Computed values

PBEsol run on tetragonal Ti₂MoAl₅ (P4/mmm) finished: electronic density of states near the Fermi level (within about 0.4 eV) = 0.719 states/eV per atom